Calculated properties

DFT (r2SCAN) gives a complex of Be at the In position and antisite P on the In sublattice (Be$_{In}$–P$_{In}$) in InP (indium monophosphide) (in the q = -1 charge state) a Bader atomic charge at a single P site (distance to defect centre: 3.9 Å) of -1.04 e, a Bader atomic charge at a single P site (distance to defect centre: 4.7 Å) of -0.74 e, a mean QTAIM charge q(In) of 2 atoms 5.3 Å from the centre of the defect of 0.81 e, a mean QTAIM charge q(In) of 2 atoms 5.7 Å from the centre of the defect of 0.81 e, a Bader atomic charge at a single In site (distance to defect centre: 5.9 Å) of 0.81 e and a Bader atomic charge at a single In site (distance to defect centre: 6.6 Å) of 0.79 e.